Simulation summary

Task: estimate the r2SCAN + spin-orbit coupling result for hole carriers in C3 N6 Y2 (C2/m, No. 12).
Answer: maximum PF/τ at room temperature 9.4 ×10¹⁰ W/(m K² s), maximum PF/τ at 600 K 19 ×10¹⁰ W/(m K² s) and maximum PF/τ at 900 K 26 ×10¹⁰ W/(m K² s)

Task: estimate the r2SCAN + spin-orbit coupling result for hole carriers in Al1 C1 Sm3 (Pm-3m, No. 221) (remark: The undoped crystal's own electrons and holes change the coefficient by 10 μV/K or more up to 10²⁰ per cm³ at 300 K, up to 10²¹ at 600 K and up to 10²¹ at 900 K, and the second set's often at heavier doping and lower temperature too. Those values hang on the overlap, and on giving electrons and holes the same relaxation time. r2SCAN can close a real gap).
Answer: thermoelectric power at 600 K and a carrier density of 1e+18 cm⁻³ 16 μV/K, thermoelectric power at 600 K and a carrier density of 1e+19 cm⁻³ 17 μV/K, thermoelectric power at 600 K and a carrier density of 1e+20 cm⁻³ 27 μV/K and thermoelectric power at 600 K and a carrier density of 1e+21 cm⁻³ 82 μV/K

Task: estimate the r2SCAN + spin-orbit coupling result for Cu1 Ni1 S3 Sb1 (P212121, No. 19) (remark: The undoped crystal's own electrons and holes change the coefficient by 10 μV/K or more up to 10¹⁹ per cm³ at 600 K and up to 10²⁰ at 900 K, and the second set's often at heavier doping and lower temperature too. Those values hang on the gap, and on giving electrons and holes the same relaxation time. r2SCAN usually makes a gap too narrow. HSE06 gives these bands a gap of 1.39 eV).
Answer: intrinsic σ/τ along the a axis at room temperature 0.00033 ×10¹⁸ per Ω m s, intrinsic σ/τ along the a axis at 600 K 0.098 ×10¹⁸ per Ω m s, intrinsic σ/τ along the a axis at 900 K 0.77 ×10¹⁸ per Ω m s, σ_b/τ (undoped, 300 K) 0.00018 ×10¹⁸ per Ω m s, σ_b/τ (undoped, 600 K) 0.065 ×10¹⁸ per Ω m s and σ_b/τ (undoped, 900 K) 0.56 ×10¹⁸ per Ω m s

Q: What does r2SCAN + spin-orbit coupling give for electrons in the conduction band of Al2 Ga1 N3 (Cc, No. 9)?
A: The thermoelectric power at 900 K and a carrier density of 1e+18 cm⁻³ is -608 μV/K, the thermoelectric power at 900 K and a carrier density of 1e+19 cm⁻³ is -412 μV/K, the thermoelectric power at 900 K and a carrier density of 1e+20 cm⁻³ is -229 μV/K and the thermoelectric power at 900 K and a carrier density of 1e+21 cm⁻³ is -85 μV/K.